Computed values

| Compound | Symmetry | Method | Result |
|---|---|---|---|
| BiO₈Se₂Tl | #148 | r²SCAN | effective mass of holes in the a–b plane 2.5 m0; m_h* (∥ c) 0.82 m0 |
| AgCaF₆Rh | #102 | r²SCAN | effective mass of holes in the a–b plane 11 m0; m_h* (∥ c) 5.1 m0 |
| F₄KMo | #2 | r²SCAN+U | effective mass of holes in the [110] direction 2.0 m0 |
| C8H9BrN2O | P21 | r²SCAN+rVV10 | b-axis hole mass m_h,b 1.3 m0; m* of holes at 3° from the a-axis 25 m0 |
| CdO₃V | #62 | r²SCAN+U | b-axis hole mass m_h,b 1.4 m0; m_h* (∥ c) 3.3 m0; effective hole mass parallel to a 7.2 m0 |
| Tl3MoBr2Cl6 | P-1 | r²SCAN+U+rVV10 | hole effective mass at 2° from the c axis 0.91 m0; hole effective mass m_h* at 3° from the (100) normal 28 m0 |
| Mg₂O₈Se₃ | #15 | r²SCAN | effective mass of holes at an angle of 4° to [101̄] 3.0 m0; b-axis hole mass m_h,b 7.7 m0; effective mass of holes in the [101] direction 14 m0 |
| BiScTe₄Tl₂ | #10 | r²SCAN+rVV10 | effective mass of holes at 11° to the ab-plane normal 0.20 m0; b-axis hole mass m_h,b 0.37 m0; m* of holes at 11° from the a-axis 0.40 m0 |
| Ca₂HfS₅Zn | #36 | r²SCAN | m_h* (∥ c) 0.35 m0; effective hole mass parallel to a 0.97 m0; b-axis hole mass m_h,b 1.4 m0 |
| CrFeMg₃₀O₃₂ | #47 | r²SCAN+U | m_h* (∥ c) 13 m0; b-axis hole mass m_h,b 49 m0 |
| B₂MoO₁₂Pb₆ | #63 | r²SCAN+rVV10 | effective hole mass parallel to a 0.59 m0; m_h* (∥ c) 1.1 m0; b-axis hole mass m_h,b 2.6 m0 |
| Ga₂H₈KNa | #166 | r²SCAN | effective mass of holes in the a–b plane 1.2 m0; m_h* (∥ c) 3.7 m0 |
| Ca₄GaNbO₈ | #14 | r²SCAN | b-axis hole mass m_h,b 3.6 m0; effective mass of holes at 13° to the ab-plane normal 13 m0 |
| RbCeMnO4 | Imma | r²SCAN+U | effective hole mass parallel to a 0.78 m0; m_h* (∥ c) 12 m0; b-axis hole mass m_h,b 16 m0 |
| Ir₃K₄RhS₈ | #166 | r²SCAN | effective mass of holes in the a–b plane 0.99 m0; m_h* (∥ c) 2.0 m0 |
| Ce₂GeLaN₅ | #140 | r²SCAN | effective mass of holes in the a–b plane 0.74 m0; m_h* (∥ c) 0.51 m0 |
| N₁₂Pa₆U | #148 | r²SCAN | effective mass of holes in the a–b plane 2.6 m0; m_h* (∥ c) 3.9 m0 |
| CrS₄Sb | #12 | r²SCAN+rVV10 | hole effective mass m_h* at 5° from the (100) normal 0.47 m0; b-axis hole mass m_h,b 2.8 m0; hole effective mass at 5° from the c axis 4.5 m0 |
| BrCl₂Np | #9 | r²SCAN+rVV10 | effective mass of holes at 10° to the ab-plane normal 2.3 m0; b-axis hole mass m_h,b 5.3 m0; m* of holes at 10° from the a-axis 19 m0 |
| RbNiBr3 | P63/mmc | r²SCAN+U+rVV10 | effective mass of holes in the a–b plane 1.8 m0; m_h* (∥ c) 6.4 m0 |
| Zn2SnSiAs4 | I-42m | r²SCAN | effective mass of holes in the a–b plane 0.32 m0; m_h* (∥ c) 0.38 m0 |
| F₆VW | #148 | r²SCAN+U | effective mass of holes in the a–b plane 14 m0; m_h* (∥ c) 9.2 m0 |
| GaSe₂ | #1 | r²SCAN+rVV10 | m* of holes at 5° from the a-axis 1.2 m0; effective hole mass at 5 degrees from the direction perpendicular to the a–c plane 10 m0; hole effective mass at 5° from the c axis 19 m0 |
| NiO₂ (nickel dioxide) | #186 | r²SCAN+U+rVV10 | effective mass of holes in the a–b plane 3.4 m0; m_h* (∥ c) 5.0 m0 |
| BaAcAsTe | R3m | r²SCAN+rVV10 | effective mass of holes in the a–b plane 0.66 m0; m_h* (∥ c) 0.74 m0 |
| Ca₂GeS₄ | #40 | r²SCAN | effective hole mass parallel to a 0.89 m0; b-axis hole mass m_h,b 1.3 m0; m_h* (∥ c) 4.0 m0 |
| O₁₂SeY₆ | #148 | r²SCAN | effective mass of holes in the a–b plane 3.5 m0; m_h* (∥ c) 8.9 m0 |
| Cl₈CuFe₂ | #12 | r²SCAN+U+rVV10 | b-axis hole mass m_h,b 3.5 m0 |
| O₉Se₃Zn | #9 | r²SCAN | m* of holes at 6° from the a-axis 6.1 m0; b-axis hole mass m_h,b 14 m0; effective mass of holes at 6° to the ab-plane normal 36 m0 |
| BaZr(PO4)2 | P-3m1 | r²SCAN | effective mass of holes in the a–b plane 8.1 m0; m_h* (∥ c) 6.8 m0 |
| Ge₂N₆Sr₅ | #15 | r²SCAN | m* of holes at 25° from the a-axis 0.90 m0; effective mass of holes at 25° to the ab-plane normal 3.1 m0; b-axis hole mass m_h,b 6.8 m0 |
| Li3YBr4Cl2 | C2 | r²SCAN+rVV10 | effective mass of holes at an angle of 2° to [101] 0.53 m0; effective mass of holes at an angle of 2° to [101̄] 2.9 m0; b-axis hole mass m_h,b 11 m0 |